Computed values

Crystal	Symmetry	System	Theory	Remark	Result
La$_2$ScIr$_4$Sb$_3$	C222, no. 21	Ir-site Ag (site 1 of 3), 1 in 12	PBEsol	-	density of states within about 0.4 eV of the Fermi energy 0.616 states/eV per atom
Hf$_{10}$VSnSb$_4$	C2, no. 5	Hf-site W (6-fold site), 1 in 20	HSE06	-	ΔE$_{sub}$ 1.19 eV
monoclinic fergusonite lutetium niobate	-	(010) face, 16.2 Å film	HISS+SOC	-	calculated band gap 5.75 eV
GeSi$_{12}$C$_3$	Cm, no. 8	-	PBEsol	-	density of states within about 0.4 eV of the Fermi energy 0.151 states/eV per atom
TaPt2	Pnma	-	SevenNet-0 (machine-learned potential)	-	lowest ω$_{opt}$(Γ) (< 0 if imaginary) 36.69 cm⁻¹
AuCuIn	I4mm, no. 107	-	HSE06	doubtful: it includes the strain energy of another functional's geometry	formation energy from the elements -0.12 eV per atom
Sn$_6$SSe$_5$	C2/m, no. 12	(010) face, 18.9 Å film	LDA	-	calculated band gap 0.00 eV
RuIrCu$_2$Al$_8$	P422, no. 89	Cu-site Co (next to 8 Al and 2 Ru), 1 in 8	AM05	doubtful: it includes the strain energy of another functional's geometry	ΔE$_{sub}$ -0.58 eV